Q: What does PBEsol on r²SCAN geometries give for substitutional Al on the Ta site in amorphous Ta2N (sample mean, one value per site) (remark: not checked against measurements; a learned potential made the glass)?
A: The site-substitution energy against elemental bulk Al and Ta is 0.67 eV.

Q: What does r²SCAN+rVV10 give for Ti(OiPr)4 adsorbed on Si0.5Ge0.5(100)-(2×1), with one H on each dimer atom (intact molecule, surface coverage 0.41 nm^-2) (remark: not checked against measurements; one random arrangement of the alloy)?
A: The adsorption energy (negative if bound) is -0.76 eV.

Q: What does HISS give for C on Si's site next to a vacancy of Si in diamond cubic Si (space group Fd-3m) (net spin 0 μB at charge 0 and 1 μB at charge -1) (remark: the spin is unsure; may be a broken-symmetry spin state; such barriers missed their lab check, and real ones can be far lower)?
A: The Marcus barrier for electron capture in charge state 0 is 0.26 eV and the Marcus-theory energy barrier to hole capture, initial charge -1 is 0.75 eV.

Q: What does DFT-r2SCAN give for Pt incorporated on the Hf sublattice (Pt_Hf) in ordered Hf0.5Zr0.5O2 (space group Pc) (polar o-phase, (001) planes stacked Hf/Zr/Hf/Zr, q = -2) (remark: such values missed their lab check, which had only other elements)?
A: The Zr 3d XPS binding energy shift from the pristine host (initial-state approximation, one atom 2.9 Å away from the defect center) is -0.21 eV, the Zr 3d XPS binding energy shift from the pristine host (initial-state approximation, one atom 3.0 Å away from the defect center) is -0.24 eV, the Zr 3d XPS binding energy shift from the pristine host (initial-state approximation, one atom 3.1 Å away from the defect center) is -0.26 eV, the Zr 3d XPS binding energy shift from the pristine host (initial-state approximation, one atom 3.4 Å away from the defect center) is -0.25 eV, the Hf 4f XPS binding energy shift from the pristine host (initial-state approximation, one atom 3.7 Å away from the defect center) is -0.49 eV and the initial-state Zr 3d BE shift vs. pristine bulk (one atom at 4.1 Å from the defect center, lower-valued of 2 distinct environments there) is -0.61 eV.

Q: What does r²SCAN+rVV10 give for tetragonal P42/nmc Hf0.5Zr0.5O2 with Y and Nb substituting 12.5% and 12.5% of the cations, respectively (0 GPa, Hf12Zr12Y4Nb4O64 quasirandom supercell, single configuration)?
A: The mean Y charge state from Bader partitioning, positive for electron loss is 2.27 e, the mean Hf charge state from Bader partitioning, positive for electron loss is 2.74 e, the mean Zr charge state from Bader partitioning, positive for electron loss is 2.70 e, the mean Nb charge state from Bader partitioning, positive for electron loss is 2.84 e and the mean O charge state from Bader partitioning, positive for electron loss is -1.34 e.

Q: What does DFT-r2SCAN give for H_i defect in amorphous In-Zn oxide, cation ratio In:Zn = 1:2 (model 6 (156 atoms/cell)) (remark: a learned potential made the glass; the activation energy is too high, to judge by measurements)?
A: The long-range Em from the lowest-energy site in the +1 charge state is 1.28 eV.

Task: estimate the harmonic transition-state theory on optB88-vdW//rev-vdW-DF2 result for the reaction Ni(acac)* → Ni(CH3C(O)CC(CH3)O)* + H* on Al/Ni-terminated NiAl(110) (acac: acetylacetonate) (remark: the same calculation in rev-vdW-DF2 missed its lab check on barriers; the barrier may be too low, as DFT didn't follow the whole path).
Answer: log10 of the rate constant of the forward reaction in s⁻¹ at 200 °C 2.7, log10 of the rate constant of the forward reaction in s⁻¹ at 300 °C 4.5, log10 of the rate constant of the forward reaction in s⁻¹ at 400 °C 5.8 and log10 of the backward rate constant in site⁻¹ s⁻¹ at 300 °C and unit coverages 5.2

Task: estimate the harmonic transition-state theory on r²SCAN+rVV10//rev-vdW-DF2 result for the elementary step Si3H8(ads) + Br(ads) → SiH3SiH2SiH2(ads) + HBr(ads) on the Si-terminated (110) surface of Mo3Si (remark: the same calculation in rev-vdW-DF2 missed its lab check on barriers).
Answer: base-10 logarithm of the per-site forward rate constant in s⁻¹ at 200 °C and unit coverages 1.9, base-10 logarithm of the per-site forward rate constant in s⁻¹ at 300 °C and unit coverages 3.7 and base-10 logarithm of the per-site forward rate constant in s⁻¹ at 400 °C and unit coverages 5.0

Q: What does rev-vdW-DF2 give for the reaction CH2CH* → C2H2* + H* on Ni(111)?
A: The d(C–H) at the transition state for the bond being cleaved is 1.27 Å, the imaginary frequency of the transition state (magnitude, rigid slab) is 260 cm-1, the net adsorbate charge at the transition state from Bader analysis is -0.53 e and the ZPE(TS) − ZPE(reactant state) is -0.10 eV.

Q: What does DFT-HSE06 give for a single O-for-Cl substitution in a free-standing monolayer of beta-ZrNCl (remark: such values missed their lab check)?
A: The trap level Et − Ev (+/-) is 0.86 eV, the trap depth Ec − Et (+/-) is 2.03 eV and the absolute (+1/-1) transition level (vacuum level = 0) is -6.57 eV.

Task: estimate the B2GP-PLYP-D3(BJ)//ωB97X-D3(BJ) result for gaseous WI6 (name: tungsten hexaiodide) (remark: not checked against measurements; spin-contaminated; the neutral has a lower form).
Answer: first vertical ionization energy 8.39 eV

Task: estimate the DFT-r2SCAN result for Sn at the coincidence interface of Cu(111) with bcc Ta(110) (one solute atom per 0.78 nm², matched at 14:10 surface cells, rotated by 10.2°, Ta strained by 3.1% and -2.7%) (remark: not checked against measurements; an idealized interface, with no sites tried inside the Ta; the conductor would break within itself first).
Answer: segregation energy E_seg^surf for the Ta free surface exposed by fracture, measured from a substitutional bulk Cu site (< 0 if bound) -1.27 eV

Task: estimate the PBE0-D3(BJ) result for gaseous [Zn(SiH3)2]2.
Answer: shortest Zn-Si bond length (center to ligand) 2.364 Å, d_max(Zn-Si), center to ligand 2.990 Å, IAO net atomic charge on the central zinc atom 0.99 e, Q_Bader of the central Zn 0.28 e and interatomic distance between the two central atoms 2.717 Å

Task: estimate the DFT-r2SCAN result for Ru incorporated on the C sublattice (Ru_C) in zinc-blende SiC (remark: the spin is unsure).
Answer: number of unpaired spins in charge state +2 2, number of unpaired spins in charge state 0 0.0 and μ_Ru in the PAW sphere at defect charge state q = +2 1.31 Bohr magnetons

Task: estimate the DFT-HSE06 result for Fe on Ga's site next to interstitial H in beta-Ga2O3 (space group C2/m) (charge +1, spin 5/2, on the Ga site with 6 O at a mean 2.00 Å, about Cs symmetry, nucleus: Fe with 6 O at 1.92 to 2.16 Å, part of the defect and with the most spin).
Answer: Voronoi atomic spin population ρ 4.294 electrons, local s-channel spin population (PAW-sphere projection) 0.014 electrons, site-projected net spin of p character (PAW sphere) 0.025 electrons and atomic d spin population ρd (PAW sphere) 4.215 electrons

Q: What does LAK ΔSCF on r²SCAN geometries give for a Mo atom (bonded to 1 O at 1.95 Å and 10 Mo at 2.62 to 3.25 Å; in the electrode's outer plane) in a stack of amorphous SiO2 layer between (110)-oriented molybdenum electrodes with an additional 1.8 oxygen atoms per square nanometre (remark: atoms' shifts narrowly missed their lab check; one small model of the interface; the stack has a lower, rebuilt form)?
A: The XPS binding energy of Mo 3d5/2 with respect to the Fermi level, calibrated to a single experimental line is 228.32 eV and the shift in Mo 3d binding energy from its average over the electrode's interior molybdenum atoms is 0.20 eV.

Q: What does HISS give for a regular O atom near the interface of amorphous HfO2 on amorphous In2O3 (2.0 Å into the amorphous HfO2 from interface 1, total charge +1, reaction: O-H → H on another O, sought towards the channel's middle) (remark: one path at one site in one model; an end point may not be fully relaxed; not checked against measurements)?
A: The forward energy barrier is 0.38 eV, the Ea,rev is 1.56 eV and the ΔE_rxn is -1.18 eV.

Task: estimate the DFT-PBEsol result for the polar Pca2₁ phase of Hf0.5Zr0.5O2 with 6.25 cat.% Ca and compensating vacancies on 3.12% of O sites (0 GPa, Hf15Zr15Ca2O62 quasirandom supercell, single configuration) (remark: not checked against measurements).
Answer: ε∞ (mean) 5.17

Q: What does r²SCAN+rVV10 give for wurtzite-structure AlN containing 12.5 at.% zinc and 12.5 at.% hafnium relative to total cations (cell relaxed to zero stress, single Al36Zn6Hf6N48 SQS, all units switched together via the layered hexagonal phase) (remark: not checked against measurements)?
A: The switching barrier Eb is 165.9 meV per formula unit, the total energy change on polarization reversal with the dopant configuration frozen is -8.0 meV per formula unit and the Ps = ΔP/2 along the c axis is 121.7 μC cm⁻².

Q: What does HSE06 on r²SCAN geometries give for Y_B at the (111) intrinsic stacking fault in BN (space group F-43m) (charge state 0) (remark: not checked against measurements)?
A: The E_seg at the site nearest the fault plane, negative for binding is -0.978 eV.

Q: What does HSE06-D3(BJ)//r²SCAN+rVV10 give for (dimethylamino)trimethylsilane adsorbed on α-cristobalite SiO2(101) surface with 4.9 OCH3 groups per nm² (1.63 nm² supercell) (remark: not checked against measurements; a lower, reacted state exists)?
A: The molecular E_ads, negative for exothermic adsorption is -0.49 eV.

Task: estimate the rev-vdW-DF2 with HSE06 band edges result for Ca on Ga's site in wurtzite GaN (space group P63mc) (with the pure elements as reservoirs) (remark: not converged with the cell's size; not checked against measurements).
Answer: formation energy for EF in the middle of the band gap 1.06 eV and favoured charge state with the Fermi energy at the middle of the band gap -1 e

Task: estimate the DFT-HSE06 result for As incorporated on the Al sublattice (As_Al) in AlSb (space group F-43m) (remark: a charge may not be stable).
Answer: maximum stable charge state, q_max 2 e

Task: estimate the r²SCAN ΔSCF on r²SCAN+rVV10 geometries result for a C atom (in C2H5; bonded to 3 H and C) of reacted ZnEt2 (split into C2H5Zn (on O) and C2H5 (on Al)) on am-Al2O3 with a surface OH concentration of 7.2 per nm² (areal coverage of 0.45 per square nanometer) (remark: not checked against measurements; one small patch, and a learned potential made the glass; the surface is metastable, as it has a lower form; other products may be lower).
Answer: core-level C 1s binding-energy shift (relative to C bonded to 3 H and C in gaseous ZnEt2) -0.91 eV, initial-state part of the C 1s shift (relative to C bonded to 3 H and C in gaseous ZnEt2) -0.08 eV and final-state (screening) part of the C 1s shift (relative to C bonded to 3 H and C in gaseous ZnEt2) -0.83 eV

Task: estimate the rev-vdW-DF2//r²SCAN+rVV10 result for the reaction MoCl5 → MoCl4* + Cl* at a full inhibitor layer of acetic acid (bound by AcOH → C2H3O2* + ½ H2; 6.8 per nm²) on bare Co(0001) slab (1.47 nm² supercell) (remark: not checked against measurements; a product has no bond to the surface, and might desorb; the inhibitors move aside, over an unknown barrier).
Answer: adsorbed-product state energy with respect to the isolated reactants -0.50 eV

Q: What does rev-vdW-DF2 give for Al(CH3)F* on W(110) (remark: some starts fell apart, so it may be short-lived)?
A: The shortest adsorbate-to-substrate Al–W bond distance is 2.64 Å, the shortest adsorbate-to-substrate F–W bond distance is 2.21 Å, the intra-adsorbate Al–C bond length is 1.95 Å, the intra-adsorbate C–H bond length is 1.10 Å and the intra-adsorbate Al–F bond length is 1.79 Å.

Task: estimate the HSE06 on r²SCAN geometries result for a Zn atom (bonded to 4 O; 2.12 Å from the defect) at an O vacancy holding two H (charge 0; as two H on metals; the missing O was bonded to 4 Zn; nearest metals Zn at 1.9 Å, Zn at 2.0 Å, Zn at 2.1 Å, Zn at 2.1 Å and Zn at 3.7 Å) in amorphous In-Ga-Zn oxide (In:Ga:Zn = 1:1:4) (remark: such values missed their lab check; a learned potential made the glass; includes a lasting rearrangement of the glass).
Answer: ⁶⁷Zn quadrupolar coupling constant C_Q 19.5 MHz

Task: estimate the transition-state theory on r²SCAN+rVV10 result for the reaction Hf(NEtMe)4 → C12H31HfN4* + H* (by C-H scission; Hf(NEtMe)4 = tetrakis(ethylmethylamido)hafnium) at a full inhibitor layer of acetic acid (bound by AcOH → C2H3O2* + ½ H2; 6.7 per nm²) on bare Cu(111) (1.48 nm² cell, gas at 10 Pa) (remark: not checked against measurements; the inhibitors move aside, over an unknown barrier; with estimated vibrations).
Answer: Ea(from adsorbed state, 250 °C) in the Arrhenius rate law 2.23 eV, log10 of the forward prefactor in s⁻¹ at 250 °C, with the adsorbed state as the initial state 12.4, log10[k(250 °C)/s⁻¹] for the adsorbed precursor state reacting -9.0 and log10 of the reactive sticking probability at 250 °C -24.8

Task: estimate the harmonic transition-state theory on r²SCAN+rVV10//rev-vdW-DF2 result for the decomposition of adsorbed Al(CH3CH(CH2)CH3)I2 to surface-bound Al(CH3CH(CH2)CH3)I and one I adatom on the Al-terminated (110) surface of Al3Ti (remark: the same calculation in rev-vdW-DF2 missed its lab check on barriers; an adsorbate has partly split).
Answer: log10 of the rate constant of the forward reaction in s⁻¹ at 200 °C 11.8, log10 of the rate constant of the forward reaction in s⁻¹ at 300 °C 11.9 and log10 of the rate constant of the forward reaction in s⁻¹ at 400 °C 12.0

Task: estimate the rev-vdW-DF2 result for iodine adatom layer on the TiN(100) surface exposing both nitrogen and titanium (surface cell area 1.07 nm²) (remark: not checked against measurements).
Answer: E_form per adsorbate (mean, 6.5 nm⁻², I2(g) reference) -1.40 eV, E_form per adsorbate (mean, 7.5 nm⁻², I2(g) reference) -1.29 eV and E_form per adsorbate (mean, 8.4 nm⁻², I2(g) reference) -1.16 eV

Q: What does r²SCAN-D4//ωB97X-D3(BJ) give for the gas-phase ligand exchange MoH2Cp2 + BCl3 → MoHCp2Cl + BHCl2 (remark: not checked against measurements)?
A: The 298 K reaction enthalpy is 14.1 kJ mol⁻¹.

Q: What does B2GP-PLYP-D3(BJ)//ωB97X-D3(BJ) give for gaseous Si2 (name: disilicon) (remark: not checked against measurements)?
A: The first vertical ionization energy is 7.80 eV, the EA_v is 2.03 eV and the anion vertical electron detachment energy (VEDE) is 2.10 eV.